Computed values

optB86b-vdW gives the (1 1 0) surface plane of SrZrPt2 (P4/mmm) (12.0 Å thick) a WF of 3.2 eV.
rVV10 predicts that a sheet of Sc2O2ClBr (Pmm2) (3 layers) (remark: doubtful) has an E_vac − E_VBM of 7.5 eV.